Calculated properties

Ti2Fe4SnC (R-3m); PBEsol; lattice constant a: 4.062 Å; lattice constant c: 19.34 Å; density: 8.106 g/cm³; mean distance to the nearest neighbour: 2.194 Å